Crystal	Symmetry	System	Theory	Remark	Result
lithium niobite	R3m	(11-20) face, 10.1 Å slab	DFT (LDA)	doubtful: it includes the strain energy of another functional's geometry	surface energy per unit area 2.65 J/m2
ordered TaWS0.5Se3.5	Pm	neutral copper interstitial (Cu_{i}), supercell of 24 atoms	r²SCAN+rVV10+SOC	-	DOS within ~0.4 eV of E_F 0.372 states/eV per atom